Computed values

We ran HSE06, on the structure from r2SCAN+U, of the electrons alone, at long wavelengths on LiMo2O4 (Imma) and found that its refractive index n (HSE06) is 2.463 and its Δn (HSE06) is 0.170.
When Zr5Si2As2 (Cmce) is calculated with DFT-r2SCAN, the r2SCAN plasma frequency is 2.14 eV, the r2SCAN resistivity of a square wire of width 8 nm at room temperature is 74.2 micro-ohm cm, the Ziman resistivity ρ_e-ph at T = 77 K (r²SCAN) is 7.70 micro-ohm cm, the τ_Drude (300 K, r2SCAN) is 19.7 fs, the phonon-limited TCR at room temperature is 0.372 % per K and the resistivity anisotropy ρ_max/ρ_min (r2SCAN) is 1.80.
When Ge4As2Te7 (R-3m) is calculated with r2SCAN+D4, harmonic, the lowest zone-centre optical mode frequency calculated with r2SCAN (negative if imaginary) is -89 cm-1, the r2SCAN wavenumber of the highest optical mode at Γ excluding the non-analytical term is 190 cm-1, the minimum r2SCAN phonon frequency at cell-doubling zone-boundary points (negative if imaginary) is -77 cm-1, the softest unstable phonon frequency calculated with the r2SCAN functional (negative, or 0 if there is none) is -89 cm-1 and the highest frequency in the r²SCAN phonon dispersion is 190 cm-1.
We ran DFT-PBEsol on Hf4N3 (R3m) and found that its atomic volume is 13.0 Å3/atom.
We ran DFT-r2SCAN on the (111) surface of Pd5Se2 (C2/c) and found that its surface formation energy is 0.71 J/m².
We ran r2SCAN+rVV10 on Ga4SnSb2Te (I-42m) and found that its shear modulus is 31 GPa and its elastic modulus is 76 GPa.
When calcite-type VBO3 (R-3c) (temperature: 300) is calculated with Boltzmann equation in the hybrid HSE06, the HSE06-BTE average phonon linewidth normalized by frequency at room temperature is 0.57 % and the relative coherence contribution to the lattice thermal conductivity at room temperature (BTE, HSE06) is 0.83 %.
We ran a photodiode's simulation (drift-diffusion, with HSE06's gap and AMSET on r2SCAN's bands) on alpha-quartz-type GaAsO4 (P3121) and found that its PD bandwidth is 11.56 GHz, its efficiency-bandwidth product is 11.56 GHz, its saturation current density J_sat is 1062.7 A/cm² and its quantum efficiency at a wavelength of 193 nm is 100 %.